formula  space group  method  G [GPa]  tensile modulus [GPa]
CaIn2SnN4  I-42m  r²SCAN  43  115
alpha-LiMgP  -  r²SCAN  47  110
glaserite K3Na(SO4)2  -  r²SCAN  23  58
orthorhombic Y2TiO5  -  r²SCAN  72  185
Fe2TiO5  Cmcm  r2SCAN+U  73  193
K2In7  P-3m1  r²SCAN  11  30
Sb2TeSe2  R3m  r2SCAN+rVV10  21  52
Mg3SeS2  Cc  r²SCAN  20  54
HfSbTe  Immm  r2SCAN+rVV10  56  139
NiTaO4  I41md  r2SCAN+U  91  235
KNa2FeO3  Pnma  r²SCAN  32  83
CuGaSnS4  I-4  r²SCAN  26  65
Ba2NiWO6  Fm-3m  r2SCAN+U  77  196
NbRuSi  Ima2  r²SCAN  97  256
Ti4VBi2  I4/mcm  r²SCAN  42  106
MnFe3Al4  I4/mmm  r²SCAN  57  148
Nd2(CN2)3  C2/m  r²SCAN  36.2  97
Au3InBi2  Cmcm  r²SCAN  18  51.2
Cs6Na2MnW6O24·12H2O  R-3m  r2SCAN+U+rVV10  10  29
Al2GeTe  I-42d  r²SCAN  33  82
Sc4AuAl3  P4/mmm  r²SCAN  39  103
SrMn7O12  Im-3  r²SCAN  91  238
LuFe4B  P6/mmm  r²SCAN  93  234
K3MgCo2F9  P4/mmm  r2SCAN+U  43  109
Nb2Co3Ga  P63/mmc  r²SCAN  81  213
NbV2O6  P42/mnm  r²SCAN  109  283
GaCr5Se8  C2/m  r²SCAN  28  71
MgCdZn2S4  I-42m  r²SCAN  25  68
NbFeSi  Pnma  r²SCAN  106  267
HoFeAl5  P4/mmm  r²SCAN  74  175
InGeAs  Imm2  r2SCAN+rVV10  34  87
TcNi  P4/mmm  r²SCAN  117  308